compound & system & functional & remark & change in oxygen K-edge X-ray absorption onset energy from that of the same atom without the defect [eV] & O K-edge absorption centroid shift relative to the same atom without the defect [eV] \\
\hline
amorphous In-Ga-Zn oxide (In:Ga:Zn = 1:3:2) & O atom (neighbours Ga at 1.87 Å (which has 4 O), Ga at 1.92 Å (3 O), In at 2.09 Å (5 O); 2.3 Å from the defect) at an O vacancy (charge 0; the missing O was bonded to 1 In, 1 Ga and 1 Zn; nearest metals Ga at 1.4 Å, Zn at 1.6 Å, In at 2.4 Å, Ga at 3.1 Å and In at 3.4 Å) & r2SCAN with a full core hole & such values missed their lab check; a learned potential made the glass & -0.71 & -0.38 \\
amorphous InGaZnO4 & O atom (of a hydroxyl; neighbours Ga at 1.88 Å (which has 4 O), Zn at 2.10 Å (5 O), Zn at 2.23 Å (5 O); H at 0.973 Å; 0.97 Å from the defect) at interstitial H (charge +1; as a hydroxyl; nearest metals Ga at 2.4 Å, Zn at 2.5 Å, Zn at 2.7 Å, Zn at 2.8 Å and Ga at 2.9 Å) & r2SCAN with a full core hole & such values missed their lab check; a learned potential made the glass; includes a lasting rearrangement of the glass & 2.37 & 0.65 \\
amorphous In-Ga-Zn oxide (In:Ga:Zn = 4:2:3) & O atom (neighbours In at 2.16 Å (which has 5 O), In at 2.27 Å (5 O), In at 2.29 Å (6 O), In at 2.38 Å (6 O); 2.02 Å from the defect) at an O vacancy (charge +2; the missing O was bonded to 3 In and 1 Ga; nearest metals In at 2.0 Å, In at 2.4 Å, In at 2.7 Å, Ga at 2.9 Å and In at 3.2 Å) & r2SCAN with half a core hole & such values missed their lab check; a learned potential made the glass & -0.31 & -0.53 \\
amorphous InGaZnO_x (In/Ga/Zn molar ratio 1/1/4) & O atom (neighbours Ga at 1.82 Å (which has 4 O), Zn at 1.92 Å (4 O), In at 2.15 Å (4 O); 2.68 Å from the defect) at an O vacancy (charge +2; the missing O was bonded to 2 Ga and 1 Zn; nearest metals Zn at 2.6 Å, Ga at 3.0 Å, Zn at 3.1 Å, Ga at 3.1 Å and In at 3.1 Å) & LAK with a full core hole on r2SCAN geometries & such values missed their lab check; a learned potential made the glass; includes a lasting rearrangement of the glass & -0.30 & -0.07 \\
amorphous In-Ga oxide (In:Ga = 1:1) & O atom (of a hydroxyl; neighbours In at 2.26 Å (which has 6 O), In at 2.28 Å (5 O), In at 2.33 Å (6 O); H at 0.980 Å; 0.98 Å from the defect) at interstitial H (charge +1; as a hydroxyl; nearest metals In at 2.7 Å, In at 2.7 Å, Ga at 2.8 Å, In at 2.8 Å and In at 2.9 Å) & r2SCAN with half a core hole & such values missed their lab check; a learned potential made the glass; includes a lasting rearrangement of the glass & 2.13 & 1.23 \\
amorphous In-Zn oxide (In:Zn = 1:3) & O atom (neighbours Zn at 2.05 Å (which has 4 O), Zn at 2.05 Å (4 O), Zn at 2.13 Å (3 O), In at 2.16 Å (5 O); 1.91 Å from the defect) at an O vacancy (charge 0; the missing O was bonded to 1 In and 3 Zn; nearest metals Zn at 1.4 Å, Zn at 1.8 Å, In at 2.0 Å, Zn at 2.5 Å and Zn at 3.1 Å) & LAK with a full core hole on r2SCAN geometries & such values missed their lab check; a learned potential made the glass; the structure isn't a minimum in HSE06 & -0.94 & -0.07 \\
amorphous In2O3 & O atom (of a hydroxyl; neighbours In at 2.23 Å (which has 6 O), In at 2.28 Å (6 O), In at 2.29 Å (6 O); H at 0.986 Å; 0.99 Å from the defect) at interstitial H (charge +1; as a hydroxyl; nearest metals In at 2.9 Å, In at 2.9 Å, In at 2.9 Å, In at 3.1 Å and In at 3.1 Å) & r2SCAN with a full core hole & such values missed their lab check; a learned potential made the glass & 2.34 & 1.24 \\
amorphous In-Zn-O with In:Zn = 1:1 & O atom (neighbours Zn at 1.96 Å (which has 4 O), Zn at 2.02 Å (4 O), In at 2.26 Å (5 O), In at 2.27 Å (6 O); 2.52 Å from the defect) at an O vacancy (charge +2; the missing O was bonded to 2 In and 1 Zn; nearest metals In at 2.1 Å, Zn at 2.2 Å, In at 2.3 Å, Zn at 2.9 Å and In at 2.9 Å) & r2SCAN with a full core hole & such values missed their lab check; a learned potential made the glass & -0.27 & -0.16 \\
amorphous In-Ga-Zn oxide (In:Ga:Zn = 2:1:1) & O atom (neighbours Ga at 1.89 Å (which has 4 O), In at 2.07 Å (4 O), In at 2.30 Å (6 O); 2.07 Å from the defect) at an O vacancy (charge +2; the missing O was bonded to 4 In; nearest metals In at 2.1 Å, In at 2.2 Å, In at 2.6 Å, In at 2.9 Å and In at 3.5 Å) & r2SCAN with half a core hole & such values missed their lab check; a learned potential made the glass & -0.76 & -0.55 \\
amorphous InGaZnO_x (In/Ga/Zn molar ratio 1/3/6) & O atom (neighbours Zn at 1.85 Å (which has 3 O), Zn at 1.90 Å (4 O), Zn at 1.94 Å (4 O); 2.81 Å from the defect) at an O vacancy (charge 0; the missing O was bonded to 1 In, 1 Ga and 1 Zn; nearest metals Ga at 1.7 Å, In at 1.8 Å, Zn at 2.5 Å, Zn at 3.3 Å and Zn at 3.5 Å) & r2SCAN with a full core hole & such values missed their lab check; a learned potential made the glass & -0.44 & -0.03 \\
amorphous InGaZnO_x (In/Ga/Zn molar ratio 3/1/2) & O atom (neighbours Ga at 1.88 Å (which has 3 O), Zn at 1.96 Å (4 O), In at 2.24 Å (5 O), Zn at 2.31 Å (4 O); 2.24 Å from the defect) at an O vacancy (charge 0; the missing O was bonded to 2 In, 1 Ga and 1 Zn; nearest metals Ga at 1.5 Å, In at 1.9 Å, Zn at 2.0 Å, In at 2.6 Å and Ga at 3.0 Å) & r2SCAN with half a core hole & such values missed their lab check; a learned potential made the glass & -0.43 & -0.55 \\
amorphous InGaZnO_x (In/Ga/Zn molar ratio 2/1/2) & O atom (of a hydroxyl; neighbours Ga at 1.88 Å (which has 4 O), Zn at 2.03 Å (4 O), Zn at 2.14 Å (6 O); H at 1.020 Å; 1.02 Å from the defect) at interstitial H (charge +1; as a hydroxyl; nearest metals Ga at 2.3 Å, Ga at 2.3 Å, Zn at 2.7 Å, In at 2.8 Å and Zn at 3.0 Å) & LAK with a full core hole on r2SCAN geometries & such values missed their lab check; a learned potential made the glass & 1.26 & 1.23 \\